{"formula": "CuWO3F2", "sg": "P21/m", "xc": "r2SCAN meta-GGA", "mean on site force constant (Cu) [N/m]": 224, "mean on site force constant (W) [N/m]": 843, "mean on site force constant (O) [N/m]": 313, "mean on site force constant (F) [N/m]": 121}